tetragonal strontium titanate [I4/mcm], complex of a substitutional F impurity at the O site and a substitutional Mg impurity at the Ti site, charge 0, spin 1/2, on the O site with 4 Sr and 2 Ti at a mean 2.49 Å, about C1 symmetry, nucleus: F with 1 Mg at 2.02 Å, 1 Ti at 2.13 Å and 2 Sr at 2.63 Å, part of the defect, 2.84 Å from the atom with the most spin by r²SCAN on HSE06 geometries (remark: this charge is never the stable one; some of the distortion may be the host's own; in a test radical the isotropic part was over 25% off the all-electron value) => ¹⁹F isotropic hyperfine interaction A<sub>iso</sub> -7.50 MHz, anisotropic ¹⁹F hyperfine constant b (A∥ = a + 2b) 1.13 MHz
amorphous SiOCN network in which 11% of the atoms are hydrogen (simulation cell Si<sub>40</sub>O<sub>40</sub>N<sub>18</sub>C<sub>10</sub>H<sub>14</sub>), reaction Si-O + CH3OH → Si-OCH3 + H-O of one molecule with one Si-O bond, at one 1.68 Å bond picked for a low product, with the attacked Si bonded to 2 O, 1 N and 1 C, and the leaving O to 2 Si at an angle of 153° to the bond by rev-vdW-DF2 on r²SCAN+rVV10 geometries (remark: barely checked against measurements; the glass is a bond-switching model; probably about 0.2 eV too low, to judge by coupled cluster on molecules) => transition-state energy relative to the gas-phase molecule and pristine glass 0.79 eV, barrier height from the molecule's lowest-energy configuration adjacent to the bond 1.51 eV
thermal TiSi ALD (Ti(C<sub>6</sub>H<sub>6</sub>)<sub>2</sub> → SiH<sub>3</sub>CH<sub>3</sub>) on the Si-terminated (210) face of TiSi (axis convention b < c < a), doses: 10 Pa for 2 s then 100 Pa for 10 s, with 5 s purges by a mean-field microkinetic model on rev-vdW-DF2 (worse than guessing on published processes) (remark: this model missed its lab check; the model has no sink for the precursor's carbon, so any that stays limits growth; no growth of TiSi, with solid SiC favoured; that may be false, as this functional puts deposition too far uphill) => net Si GPC at 200 °C 0.00 atoms/nm², net Ti GPC at 200 °C 0.00 atoms/nm², net Si GPC at 300 °C 0.00 atoms/nm², net Ti GPC at 300 °C 0.00 atoms/nm²
amorphous ternary oxide containing indium and zinc in a mole ratio of 2 to 1, O atom (bonded to 3 In and 1 Zn; 3.24 Å from the defect) at interstitial H (charge -1; as H on metal; nearest metals In at 1.9 Å, In at 2.0 Å, Zn at 2.9 Å, In at 3.1 Å and In at 3.1 Å) by HSE06 on r²SCAN geometries (remark: such values missed their lab check; a learned potential made the glass; usually not the lowest form at this charge) => NQCC C_Q for ¹⁷O 2.75 MHz